The band of the O-H stretch of OH bonded to Si (the lower in wavenumber of 2 such; one mode per cell) at the reacting site after the step Zn-O-H* + HfCl4 → Zn-O-HfCl3* + HCl (earlier: ZnMe2 binds at O-H and loses Me as CH4, then H2O replaces the grafted group's Me with OH, releasing CH4) on hydroxylated α-cristobalite SiO2(101) (single silanols, 4.9 OH/nm²) (in-plane cell area of 1.6 nm²) was studied in GGA-PBEsol (remark: not checked against measurements; the product may have lower forms), where its infrared intensity (per cell, field normal to the surface) equals 89 km/mol.